[r2SCAN+rVV10 shifted to the HSE06 gap] PdSe2O5 (space group C2/c): long-wavelength refractive index = 2.06, optical dielectric constant = 4.25, refractive index at a wavelength of 589 nm = 2.12, double refraction at long wavelengths = 0.038, double refraction for 589 nm light = 0.046, V-number = 22